Calculations on a Pca2_1 Hf₀.₅Zr₀.₅O₂ (001) slab in vacuum (6 cation layers) ([001] polar axis, alternating Hf/Zr cation planes, OH⁻ adsorption on the positive face and H⁺ adsorption on the negative face, 1 of each per 53 Å² (1×2) cell) with r2SCAN+rVV10 (remark: not checked against measurements) yield an avg. cation Bader charge, cation layer no. 1 from positive polar face of 2.61 e, an avg. cation Bader charge, cation layer no. 2 from positive polar face of 2.66 e, an avg. cation Bader charge, cation layer no. 3 from positive polar face of 2.66 e, an avg. cation Bader charge, cation layer no. 4 from positive polar face of 2.68 e, an avg. cation Bader charge, cation layer no. 5 from positive polar face of 2.67 e and an avg. cation Bader charge, cation layer no. 6 from positive polar face of 2.60 e. With r2SCAN+rVV10, we obtain for a Pca2_1 HfO₂ (001) slab in vacuum (12 cation layers) (polarized along c, with OH⁻ and H⁺ bound to the positive and negative surfaces respectively, each at a coverage of 1 per 26 Å²) (remark: not checked against measurements) an avg. cation Bader charge, cation layer no. 1 from positive polar face of 2.62 e, an avg. cation Bader charge, cation layer no. 2 from positive polar face of 2.66 e, an avg. cation Bader charge, cation layer no. 3 from positive polar face of 2.66 e, an avg. cation Bader charge, cation layer no. 4 from positive polar face of 2.66 e, an avg. cation Bader charge, cation layer no. 5 from positive polar face of 2.66 e and an avg. cation Bader charge, cation layer no. 6 from positive polar face of 2.66 e.